First-principles data

RPBE//rev-vdW-DF2 gives the reaction 1/2 [RuCl2(CO)3]2(g) + SiH4(g) → Ru(s) + SiCl2(g) + 3 CO(g) + 2 H2(g) (remark: this method missed its lab check, putting depositions too far uphill) a ΔE_el for the reaction of 2.56 eV, a Gibbs free energy change at 200 °C for gaseous reactants and products each at 1 bar of -0.81 eV, a Gibbs free energy change at 300 °C for gaseous reactants and products each at 1 bar of -1.44 eV and a Gibbs free energy change at 400 °C for gaseous reactants and products each at 1 bar of -2.07 eV.
optB88-vdW//rev-vdW-DF2 predicts that the reaction MoO2I2(g) + 2/3 NH3(g) → Mo(s) + 1/3 N2(g) + O2(g) + 2 HI(g) (remark: this method missed its lab check, putting depositions too far uphill) has a ΔE_el for the reaction of 6.20 eV, a Gibbs free energy change at 200 °C for gaseous reactants and products each at 1 bar of 4.92 eV, a Gibbs free energy change at 300 °C for gaseous reactants and products each at 1 bar of 4.71 eV and a Gibbs free energy change at 400 °C for gaseous reactants and products each at 1 bar of 4.49 eV.